We ran r2SCAN on CaCrFeC2 in I-4m2 and found that its nearest-neighbour Cr–C distance is 1.95 Å, its nearest-neighbour Fe–C distance is 1.95 Å and its nearest-neighbour Ca–C distance is 2.99 Å.
We ran r2SCAN on LiTlPu2O8 in Cmmm and found that its nearest-neighbour Pu–O distance is 1.86 Å, its nearest-neighbour Tl–O distance is 2.04 Å and its nearest-neighbour Li–O distance is 2.06 Å.